Computed values

Crystal; Symmetry; Case; experimental value; Theory; Remark; Result
TiTaWGa; F-43m; -; -; HSE06; -; "longitudinal wave velocity of the polycrystalline aggregate 4.853 km s⁻¹; shear sound speed (polycrystalline) 2.396 km s⁻¹; elastic Debye temperature θD 316.8 K"
Y2CoRu3P4; C222; +1% biaxial strain in the (001) plane; -; r2SCAN; -; lowest Γ-point phonon frequency excluding acoustic modes (imaginary reported as negative) 99.34 cm^-1
RbNa₂P; Pmmn; -; -; PBEsol; without LO-TO splitting; highest phonon wavenumber at q = 0 (without LO–TO splitting) 225 cm^-1
Zn₂HgGe₃As₆; C2; -; -; r2SCAN; -; "theoretical density 5.885 g/cc; mean NN distance 2.454 Å; lattice parameter along the a axis 12.93 Å; cell parameter along the b axis 5.688 Å; unit cell dimension c 8.131 Å; lattice angle β of the conventional cell 109.5 degrees"
Heusler MnCo₂Sn; -; +1.12% [110]/[001] shear strain; -; HSE06; "doubtful; without LO-TO splitting"; highest phonon wavenumber at q = 0 (without LO–TO splitting) 232 cm^-1
CdZn₃Se₃Te; P3m1; -0.75% strain applied along the [112̄0] axis; -; PBEsol; -; lowest Γ-point phonon frequency excluding acoustic modes (imaginary reported as negative) 26.42 cm^-1
Ag2SI4; I4/m; -; -; HSE06; -; computed minimum direct energy gap 2.335 eV
ordered Ta₁.₅Nb₀.₅Ni; Fmm2; -; -; r2SCAN; -; "lattice parameter along the a axis 4.846 Å; cell parameter along the b axis 8.796 Å; unit cell dimension c 8.720 Å; theoretical density 13.46 g/cc; mean NN distance 2.559 Å"
SnPtO₄; P2/m; -; -; MGGAC; doubtful; harmonic average of the effective mass of holes over crystal directions 4.811 mₑ
RhCu₂Al₄; R3̄m; -; -; PBEsol; -; "density of states N(E) averaged over approximately EF ± 0.2 eV 0.441 states/eV per atom; GH 46.34 GPa; Young's modulus (Voigt–Reuss–Hill average) 124.2 GPa; C11 218.7 GPa; C12 110.4 GPa; C13 63.91 GPa"
B2BrI5; Pm; -; -; PBEsol+D3(BJ); doubtful; harmonic average of the effective mass of holes over crystal directions 1.221 mₑ
hexagonal K₃Sb; -; -; density = 2.35 g/cm³ (hexagonal, calculated density), a = 6.03, c = 10.69 Å (α); HSE06; -; "theoretical density 2.291 g/cc; mean NN distance 3.550 Å; lattice parameter along the a axis 6.086 Å; unit cell dimension c 10.80 Å; ⟨dNN⟩ (Sb site, 11-fold coordination) 3.768 Å"
CO₂; C2; -3% equibiaxial strain in (001), other strain components zero; unstrained CO2 (cubic): refractive index = 1.4 (at 589 nm, solid CO2); r2SCAN; -; "lowest Γ-point phonon frequency excluding acoustic modes (imaginary reported as negative) 156.4 cm^-1; average high-frequency dielectric constant 2.720; n∞ (orientational average) 1.649"
ordered Rb₁.₂₅K₀.₇₅S; Pm; -; -; mBEEF; -; mean atomic volume 34.5 A^3/atom
Pb₄CdSe₅; I4/m; -; -; HSE06; -; computed band gap 1.19 eV
MnTe; Cmc2₁; +0.8% strain applied along the [100] axis; -; r2SCAN; -; net magnetization 0.00 μB per atom
MgZn₂S₃; P3m1; -; -; HSE06+BSE; -; refractive index at 589 nm including excitonic effects 2.476
Ni2PtSe6; R-3; -; -; r2SCAN+D3(BJ); -; "theoretical density 7.707 g/cc; mean NN distance 2.401 Å; lattice parameter along the a axis 6.251 Å; unit cell dimension c 15.02 Å; average bond length from Ni to its 6 closest atoms 2.390 Å; average bond length from Pt to its 6 closest atoms 2.502 Å"
ScTiNi₄; F4̄3m; -; -; r2SCAN; without LO-TO splitting; highest phonon wavenumber at q = 0 (without LO–TO splitting) 371 cm^-1
Ca₂NF; R3̄m; -; -; DD-r2SCANH; -; computed minimum direct energy gap 4.010 eV
Cd₃Mg₂STe₄; R3m; -; -; HSE06; -; E_f -0.80 eV atom⁻¹
RbNa2AgO2; Pnnm; on the lattice of RbNa2AuO2; -; PBEsol; without LO-TO splitting; highest phonon wavenumber at q = 0 (without LO–TO splitting) 567 cm^-1
Ca2PdAu; Amm2; -; -; LDA; -; "density of states N(E) averaged over approximately EF ± 0.2 eV 0.415 states/eV per atom; Fermi-surface average of vF 5.560 10⁵ m/s"
LiInTe₂; P3̄m1; -; -; HSE06; -; mean atomic volume 26.9 A^3/atom
Ba₂Nb₂O₇; C2/m; -; -; PBEsol; -; mean atomic volume 20.0 A^3/atom
Cd₂Zn₄SeS₅; P1; +2% strain applied along the [001] axis; -; r2SCAN; -; "lattice parameter along the a axis 6.786 Å; cell parameter along the b axis 6.820 Å; unit cell dimension c 6.999 Å; theoretical density 4.562 g/cc; mean NN distance 2.380 Å; smallest first-neighbour distance of sulfur 2.323 Å"
In₃AlSbAs₃; R3m; -; -; LC-ωPBE+SOC; -; mean atomic volume 27.1 A^3/atom
ScRh2NiB; P4/mmm; +1.5% biaxial strain in the (110) plane; -; PBEsol; -; computed band gap 0.00 eV
Cs₂RuBr₅Cl; I4mm; -; -; PBEsol; -; net magnetization 0.22 μB per atom
KAgPo; P4/nmm; -; -; PBEsol+D3(BJ)-ATM+SOC; without LO-TO splitting; highest phonon wavenumber at q = 0 (without LO–TO splitting) 137 cm^-1
TiAgGa; Amm2; on the lattice of ScAgGa; -; r2SCAN+SOC; -; density of states N(E) averaged over approximately EF ± 0.4 eV 0.824 states/eV per atom
ilmenite-type MgGeO₃; R3̄; -2% strain applied along the [0001] axis; -; r2SCAN; -; "strain energy per atom 3.527 meV per atom; applied uniaxial stress (σ > 0 for tension) -5.818 GPa"